Simulation summary

When a neutral vacancy on the Ca sublattice in Ba3CaMg2 (P4/mmm) (24-atom cell) is calculated with hybrid DFT (HSE06), the near-Fermi-level density of states (DOS, window half-width ≈ 0.4 eV) is 0.966 states/eV per atom.
When SrLaSi3 (Cmcm) is calculated with DFT-PBEsol, the ΔHf is -0.63 eV atom⁻¹.
When a neutral vacancy on the Zr sublattice (3-fold site) in Zr4CuC2N (R-3m) (32-atom cell, from the pure elements) is calculated with BEEF-vdW (remark: doubtful: it includes the strain energy of another functional's geometry), the defect formation enthalpy ΔHf is 3.91 eV.
When a (110) slab of Cu2SiS3 (Cmc21) (16.3 Å film) is calculated with DFT (LDA), the E_vac − E_CBM is 4.01 eV.
We ran DFT-PBEsol on a Bi substitutional on Ca (site 1 of 3) in CaSiO3-walstromite (1 in 6) (remark: doubtful: the cell isn't fully relaxed) and found that its theoretical widest gap in the density of states around EF is 3.136 eV and its theoretical HOMO-LUMO gap is 0.665 eV.
We ran DFT-PBEsol on Ca4MgTeS4 (Immm) and found that its ΔHf is -1.88 eV atom⁻¹.
We ran DFT (LDA) on a neutral vanadium-on-Cr antisite defect in V5Cr (Cmmm) (24-atom cell, Cr-rich) (remark: doubtful: it includes the strain energy of another functional's geometry) and found that its defect formation enthalpy ΔHf is 0.04 eV.
We ran rSCAN on SnGe4 (C2/m) (remark: doubtful) and found that its near-Fermi-level density of states (DOS, window half-width ≈ 0.4 eV) is 0.110 states/eV per atom.
We ran v2-sregTM on InGaAl8P8Sb2 (C2) and found that its orientationally averaged effective hole mass (harmonic average) is 0.345 m_e.
When Ca2HfIr3 (P63/mmc) is calculated with hybrid DFT (HSE06), the near-Fermi-level density of states (DOS, window half-width ≈ 0.4 eV) is 0.477 states/eV per atom.
We ran hybrid DFT (HSE06) on LiAg3Lu4Te8 (P-3m1) (remark: doubtful: the cell may not be fully relaxed) and found that its theoretical E_gap is 1.34 eV.
We ran r2SCAN+rVV10 on a (11-20) slab of Cr2Mn (P-3m1) (9.8 Å film) and found that its near-Fermi-level density of states (DOS, window half-width ≈ 0.2 eV) is 1.315 states/eV per atom.
We ran r2SCAN+D3(BJ) on Zr4N4AtI3 (Fmm2) and found that its orientationally averaged effective hole mass (harmonic average) is 0.391 m_e and its ΔE_mix vs. Pmmn ZrNAt and Pmmn ZrNI is -0.184 meV atom⁻¹.
We ran r2SCAN+D3(BJ) on a sheet of WVS4 (Cm) (2 layers) and found that its theoretical E_gap is 0.00 eV.
When HfNbSn2S8 (Pm) is calculated with r2SCAN+SOC, the near-Fermi-level density of states (DOS, window half-width ≈ 0.4 eV) is 0.265 states/eV per atom.
We ran DFT-PBEsol on Ga2AlP2Sb (Imm2) and found that its ΔHf is -0.30 eV atom⁻¹.
When a (010) slab of GaAl2N3 (Cc) (9.4 Å film) is calculated with r2SCAN+rVV10+SOC, the IP is 5.96 eV.
We ran DFT (r2SCAN) on a Pb substitutional on B in Cu2AlBSe4 (I-4) (1 in 4) and found that its unit-cell parameter a is 5.492 Å, its c-axis length is 10.82 Å, its average of the 4 shortest interatomic distances from the doping site is 2.724 Å and its change in cell volume per atom is 6.200 %.
We ran hybrid DFT (HSE06) on a neutral Sn-on-Nb antisite defect (site 1 of 2) in Nb4ZnSnC2 (P-6m2) (32-atom cell) and found that its near-Fermi-level density of states (DOS, window half-width ≈ 0.4 eV) is 0.408 states/eV per atom.
When a 2D form of SnPt3S8 (P2/m) (2 layers) is calculated with DFT (r2SCAN), the E_vac − E_CBM is 4.81 eV.
We ran DFT (r2SCAN) on Hg2SSe (I-42d) and found that its theoretical HOMO-LUMO gap is 0.017 eV.
When a (100) slab of WPtCu (P4/nmm) (4.1 Å film) is calculated with DFT-PBEsol, the near-Fermi-level density of states (DOS, window half-width ≈ 0.2 eV) is 0.830 states/eV per atom.
We ran DFT-PBEsol on Ti3Co2Cu (P-3m1) and found that its isotropic aggregate VS is 2.620 km s⁻¹ and its Debye characteristic temperature from elastic data is 373.5 K.
When a Cl substitutional on Se (site 2 of 3) in Y6AsSe5 (C2/m) (1 in 15) is calculated with DFT (r2SCAN), the substitution energy E_sub is 1.35 eV.